Calculated properties

RhCu2Al4 [Cmmm], Fe substituting for Cu, 1 in 8
functional: HSE12s
remark: doubtful
total magnetization of the cell: 2.288 Bohr magnetons
maximum spin magnetic moment on a single atom: 2.635 Bohr magnetons

La₂CoAg(010) surface [P2₁/m], 11.1 Å film
functional: mBEEF
remark: doubtful: it includes the strain energy of another functional's geometry
surface energy: 0.71 J m-2

H₈CdCuO₄Cl₄ [P1̄], N_O (2-fold site), 1 in 8
functional: PBEsol+DMFT
largest local d moment surviving at long times in the paramagnet: 0.826 Bohr magnetons
maximum equal-time d-shell moment: 0.921 Bohr magnetons

Sc₃Zr [P6̄m2], Hf_Zr, 1 in 9
functional: vdW-DF2
density of states within about 0.4 eV of the Fermi energy: 1.649 states/eV per atom